Calculated properties

DFT-r2SCAN run on Ba2BN2H (R-3m) finished: E_form = -1.1 eV atom⁻¹
DFT-HSE06 run on HYSe2 (R3m) (remark: doubtful: it includes the strain energy of another functional's geometry) finished: E_form = -0.9 eV atom⁻¹
DFT-r2SCAN run on Al5N2As3 (Imm2) finished: E_form = -0.7 eV atom⁻¹
vdW-DF3-opt2 run on titanium telluride TiTe3 (P2_1/m) (remark: doubtful: it includes the strain energy of another functional's geometry) finished: E_form = -0.5 eV atom⁻¹
DFT-r2SCAN run on Ba2Pt2ZnCd intermetallic (C2/m) finished: E_form = -0.7 eV atom⁻¹
DFT-r2SCAN run on In6As5Sb (Pmm2) finished: E_form = -0.4 eV atom⁻¹
HSE06+D3(BJ) run on Rh3P3ICl5 (P31m) finished: E_form = -0.9 eV atom⁻¹
vdW-DF-C09 run on Ga4NAs3 (Cm) finished: E_form = -0.3 eV atom⁻¹